amorphous SiO2 with 2.1 OSiMe3 and 2.1 OH per nm², recoil ejection of Si(CH3)3 from the surface, kick along the outward normal to the group Si(CH3)3 as a whole, which has 1 Si-O bond to the surface and whose Si lies 2.09 Å below the highest atom, 1.45 nm² cell at 0 K by r²SCAN molecular dynamics (remark: not checked against measurements; a learned potential made the glass) -> estimated outward translational kinetic energy of emitted Si(CH₃)₃ far from the surface, given a recoil of 11.59 eV 0.33 eV, estimated outward translational kinetic energy of emitted Si(CH₃)₃ far from the surface, given a recoil of 11.74 eV 0.58 eV